r²SCAN+rVV10//rev-vdW-DF2 gives the reaction Ni(iPr-dad)2(g) + 12 H2O2(g) → Ni(s) + 12 CO2(g) + 4 HCN(g) + 26 H2(g) (iPr-dad: 1,4-diisopropyl-1,4-diazabutadiene) (remark: this method missed its lab check, putting depositions too far uphill) an electronic energy change of the reaction, ΔE of -19.21 eV, a Gibbs reaction energy at 200 °C, all gases at 1 bar each of -42.16 eV, a Gibbs reaction energy at 300 °C, all gases at 1 bar each of -45.81 eV and a Gibbs reaction energy at 400 °C, all gases at 1 bar each of -49.50 eV.